Simulation summary

amorphous InGaZnO4 (a-InGaZnO4), O atom (bonded to 1 In, 1 Ga and 1 Zn; 3.96 Å from the defect) at interstitial H (charge +1; as a hydroxyl; nearest metals In at 2.5 Å, Ga at 2.6 Å, Ga at 2.7 Å, Zn at 2.7 Å and In at 3.0 Å); LAK on r2SCAN geometries (remark: such values missed their lab check; a learned potential made the glass); ¹⁷O quadrupolar coupling constant C_Q: 4.11 MHz